Calculated properties

hexagonal LiAu₃Sn₄ [No. 186]
functional: r2SCAN meta-GGA
theoretical band gap: 0.00 eV

orthorhombic La₄PI₅ [No. 59]
functional: r²SCAN+rVV10
theoretical band gap: 0.00 eV

cubic LaAuTe [No. 216]
functional: GGA-PBE
theoretical band gap: 1.03 eV

tetragonal La₄Cu₂O₄Se₃ [No. 139]
functional: HSE06 hybrid DFT
theoretical band gap: 2.78 eV

triclinic LiCaC₂N [No. 1]
functional: HSE06 hybrid DFT
theoretical band gap: 3.34 eV

BaAgF4 [Cmc21]
functional: HSE06 hybrid DFT
theoretical band gap: 2.72 eV

Re3P [C2/m]
functional: GGA-PBE
theoretical band gap: 0.00 eV

tetragonal KAuCl₂ [No. 140]
functional: r²SCAN+rVV10
theoretical band gap: 2.81 eV